{"formula": "Nb6NiPt", "sg": "Pm-3", "xc": "DFT (PBEsol)", "mean atomic volume [A^3/atom]": 16.4}